Calculated properties

CoNb3Ni4Si4 (space group No. 6); r2SCAN; V/N 12.8 A^3/atom
Al4As3Sb (space group No. 215); MACE-MPA-0 (machine-learned potential); Voigt–Reuss–Hill shear modulus 30.45 GPa; VRH-averaged elastic modulus E 79.82 GPa; C11 94.41 GPa; C12 58.31 GPa; C44 43.22 GPa; Hill-averaged Poisson ratio 0.311
Ba4Cr2O7 (space group No. 64); PBE+U; a 13.44 Å; b lattice parameter 5.768 Å; unit-cell parameter c 11.29 Å
PtSn2Zn (space group No. 164); SevenNet-0 (machine-learned potential); V/N 21.8 A^3/atom
LiNaNbO6Ta (space group No. 146); PBE0@PBE; theoretical direct gap Eg,dir 5.824 eV
Nb4W3 (space group No. 166); PBEsol; V/N 17.2 A^3/atom
silicon dioxide (SiO2) (space group No. 182); HSE06; theoretical energy band gap 7.16 eV; vs measured: SiO2 (quartz, P3121): band gap 9.0 eV (approximate)
AlIn3N4 (space group No. 160); WC; V/N 14.4 A^3/atom
InN2Y (space group No. 166); PBEsol; θD from elastic constants 483.9 K
carborundum (SiC) (space group No. 6), on the lattice of GeC; PBE (remark: doubtful); mean radius of the first coordination shell around the silicon site 2.037 Å
tantalum monophosphide (TaP) (space group No. 109), +3.38% shear strain between [100] and [001]; PBEsol; average nearest-neighbour interatomic distance 2.497 Å; shortest P–neighbor distance in the first coordination shell 2.484 Å; longest P bond length in the first coordination shell 2.535 Å
S2SeTeZr2, nanosheet; PBE (remark: doubtful); density of electronic states g(E) within roughly 0.2 eV on either side of the Fermi level 0.091 states/eV per atom